{"formula": "MgNiO2", "sg": "Pmmm", "xc": "RPA@r²SCAN", "remark": "doubtful: it includes the strain energy of another functional's geometry", "formation energy [eV per atom]": -2.1}
{"formula": "CaBe2PAs", "sg": "I4mm", "xc": "r²SCAN", "formation energy [eV per atom]": -0.7}